First-principles data

DFT-LDA gives NiCu4Ag2Zn (space group P4/mmm) a density of states N(E) averaged over approximately E_F ± 0.4 eV of 0.371 states/eV per atom.